{"compound": "Sn3Pb3Se2S4", "space_group": "P1", "method": "revTPSS", "remark": "doubtful: it includes the strain energy of another functional's geometry", "excess enthalpy over a mechanical mixture of R3m PbSnSe2 and R3m PbSnS2 [meV per atom]": 4.555}